DFT results

r²SCAN+rVV10 run on unsupported (010) nanosheet comprising 6 cationic layers of orthorhombic Pca21-Hf0.5Zr0.5O2, polar axis c, Hf and Zr in alternate planes, 2×1 cell, bare (remark: not checked against measurements) finished: surface stress along the cell's 10.12 Å edge (positive if tensile) = -1.42 N/m, surface stress perpendicular to the cell's 10.12 Å edge (positive if tensile) = 0.64 N/m, magnitude of the shear surface stress along the cell's 10.12 Å edge = 3.08 N/m
optB88-vdW//r²SCAN+rVV10 run on a-Si3N4 surface bearing 4.3 NH2 groups and 4.3 NH groups per nm², reaction [CH3O3S]* + Hf(NMe2)4 → NMe2* + [CH3O3S]Hf(NMe2)3 (Hf(NMe2)4 = tetrakis(dimethylamido)hafnium) at a full inhibitor layer of methanesulfonic acid (bound by MeSO3H + NH2* → CH3SO3* + NH3; 3.4 per nm²), less one molecule per cell,, 1.16 nm² cell (remark: not checked against measurements; its edge-sharing tetrahedra may be unusually reactive; one patch of a glass that a learned potential made; the slab has a lower form) finished: reaction energy (from the separated reactants to the adsorbed products) = -1.59 eV